Computed values

Within DFT-HSE06, SrVO3 [I4/mcm] is found to have an electronic permittivity of 5.85, a refractive index of 2.42, a birefringence of 0.087, a reflectance below the gap of 0.172 and an electronic polarisability of 8.48 Å³ per formula unit. Within DFT-r2SCAN, fergusonite samarium niobate is found to have an electronic permittivity of 4.45, an ionic permittivity of 15.6, a refractive index of 2.11, a birefringence of 0.109, a reflectance below the gap of 0.127 and an electronic polarisability of 9.92 Å³ per formula unit. Within DFT-HSE06, SrHfSiO5 [C2/c] is found to have an electronic permittivity of 3.20, a refractive index of 1.79, a birefringence of 0.063, a reflectance below the gap of 0.080 and an electronic polarisability of 10.8 Å³ per formula unit. Within DFT-HSE06, MgBeO2 [#33] is found to have an electronic permittivity of 2.84, a refractive index of 1.68, a birefringence of 0.011, a reflectance below the gap of 0.065 and an electronic polarisability of 3.28 Å³ per formula unit.